First-principles data

crystal & space group & method & a [Å] & measured \\
\hline
rock-salt HfC & Fm-3m & DFT (PBEsol) & 4.607 & a = 4.635 Å \\